Simulation summary

Within PBEsol, the (001) face of alpha-Sr₂CrO₄ (space group I4/mmm) (slab thickness = 18.8 Å) is found to have a density of states within about 0.2 eV of the Fermi level of 0.388 states/eV per atom, a spin polarisation near the Fermi level of 90.85 % and a largest spin moment on one atom of 1.484 μB. Within r2SCAN, LaAu (space group Cmcm) is found to have a density of states within about 0.2 eV of the Fermi level of 0.637 states/eV per atom and a mean Fermi velocity of 4.933 10⁵ m/s. The (111) face of CeB₆ (cerium hexaboride) (space group Pm-3m) (slab thickness = 4.7 Å) was studied in LDA (remark: doubtful), where its density of states within about 0.2 eV of the Fermi level equals 0.896 states/eV per atom and its spin polarisation near the Fermi level equals 63.22 %. Within r2SCAN, Hf4CN3 (space group C2/m) is found to have a density of states within about 0.2 eV of the Fermi level of 0.253 states/eV per atom.